ordered Sc₃In₀.₂₅Al₀.₇₅ (P4/mmm)
functional: r²SCAN
In local moment: -0.07 μ_B

C₆H₈Cl₂CuN₄ (P-1)
functional: r²SCAN+rVV10
Cu local moment: 0.63 μ_B

Ba₂PuO₂(AsO₄)₂ (C2/m)
functional: r²SCAN+U
Pu local moment: 1.64 μ_B

Fe2PdPt9 (P4/mmm)
functional: r²SCAN
Fe local moment: 3.54 μ_B
Pd local moment: 0.09 μ_B

NbP₂O₇ (Pca2₁)
functional: r²SCAN
Nb local moment: 0.48 μ_B

KPuS2 (R-3m)
functional: r²SCAN+rVV10
Pu local moment: 4.74 μ_B
S local moment: -0.06 μ_B

NaPb₂NpBr₈ (P2/m)
functional: r²SCAN+rVV10
Np local moment: 3.76 μ_B

KNa2PuBr6 (R3)
functional: r²SCAN+rVV10
Pu local moment: 4.81 μ_B

CrHP2O7·7H2O (P-1)
functional: r²SCAN+U+rVV10
Cr local moment: 2.43 μ_B

NaNpSe₂ (R-3m)
functional: r²SCAN+rVV10
Np local moment: 3.75 μ_B
Se local moment: -0.04 μ_B

Fe₂Ni₃Rh₄ (C2/m)
functional: r²SCAN
Fe local moment: 3.23 μ_B

VW3Cr4 (P4/mmm)
functional: r²SCAN
V local moment: -1.07 μ_B

C₁₂H₁₆Br₂MnN₈ (C2/c)
functional: r²SCAN+rVV10
Mn local moment: 4.23 μ_B
Br local moment: 0.03 μ_B

Tl₂InUI₆ (R3)
functional: r²SCAN+U
U local moment: 2.86 μ_B

IrPd₁₂Pt₃ (P4/mmm)
functional: r²SCAN
Ir local moment: 0.32 μ_B

Y₄CuIn (C2/c)
functional: r²SCAN
In local moment: -0.05 μ_B